Simulation summary

Formula; Space group; System; Method; Remark; Result; measured
Lu₃Y₇In₆; P-62m; -; r2SCAN; -; root-mean-square band velocity at EF 1.48 10⁵ m/s; -
Cs₂SiSb₂; Ibam; -; r2SCAN+rVV10; -; low-frequency dielectric constant 9.5; -
Pb2MgTeO6; R-3; -; a calculation of effective masses (r2SCAN on HSE06's structure, without spin-orbit coupling); -; "effective hole mass mh* along the direction of smallest mass 0.95 m₀; hole effective mass in the heaviest direction 1.89 m₀; energy separation to the next band at the valence band maximum 0.54 eV; minimum energy separation to the next conduction band for states near the CBM 3.47 eV; smallest energy separation to the next band among states near the valence band maximum 0.23 eV; energy of the lowest opposite-spin conduction state above the conduction band minimum 0.00 eV"; -
Ra₃Au; R-3c; -; PBEsol; -; "twice the first moment of the Eliashberg function α²F(ω) 5 meV²; logarithmic average phonon frequency ω_log 4.6 meV"; -
Mg₄Ir₇Sb₆; Im-3m; -; a learned potential, Reuss's bound at 300 K, on a structure that the potential relaxed and DFT didn't; -; bulk modulus in the Reuss approximation at 300 K computed with a machine-learned force field 151.3 GPa; -
LiCaBr3; Imm2; -; r2SCAN; without LO-TO splitting; highest optical phonon frequency at Γ 244 cm^-1; -
Sc₂TcH₂; I4/mmm; -; r2SCAN; -; "density ρ 5.10 g/cc; cohesion energy 4.18 eV atom⁻¹; DOS at the Fermi level 0.517 per eV per atom"; -
marcasite-type NiSb₂; -; -; r2SCAN; -; "mean absorption cross section per unit volume of a small sphere in water at wavelengths from 700 to 1350 nm 3.8 μm² per μm³; mean absorption cross section per unit volume of a small sphere in water at wavelengths from 400 to 700 nm 9.7 μm² per μm³"; -
Sr₂C₇P; P-1; wavelength: 633, thickness: 10; r2SCAN; -; "smallest principal plasma frequency ħω_p 0.44 eV; plasma frequency anisotropy ωp,mid/ωp,max along the principal axes 0.97; optical transmission window width above the lowest-energy plasmon 0.00 eV; reflectivity at 633 nm 10 %; plasmonic quality factor −ε1/ε2 at 633 nm 0.00; L* 42"; -
Mg₂Rh₄TlSn; P4/mmm; -; r2SCAN; -; calculated VBM–CBM gap 0.00 eV; -
Y₃Ir; Pnma; -; r2SCAN; -; electron group velocity at the Fermi surface 1.75 10⁵ m/s; -
LaB₂C₂; P4/mbm; -; r2SCAN; -; "density ρ 5.27 g/cc; ΔE vs. competing phases -103 meV per atom; cohesion energy 6.83 eV atom⁻¹; DOS at the Fermi level 0.18 per eV per atom"; -
YCu₂; Imma; -; r2SCAN; -; "hyperbolic bandwidth 0.00 eV; chroma √(a*² + b*²) 17; L* 83; color coordinate a* 7; b* color value (+ yellow, − blue) 15; smallest principal plasma frequency ħω_p 3.78 eV"; -
CaBrO2(ClO2); C2; -; r2SCAN; -; "density ρ 3.06 g/cc; ΔE vs. competing phases 355 meV per atom; cohesion energy 3.04 eV atom⁻¹"; -
Mo₂BC; Cmcm; -; PBE; -; "density ρ 8.56 g/cc; ΔE vs. competing phases 50 meV per atom; cohesion energy 6.95 eV atom⁻¹; DOS at the Fermi level 0.37 per eV per atom"; density 8.74 g/cm³ (from unit cell)
Th₃P₄; I-43d; -; HSE06; -; E_f -1.64 eV atom⁻¹; formation enthalpy -1195.1 kJ/mol (298 K, relative to white phosphorus)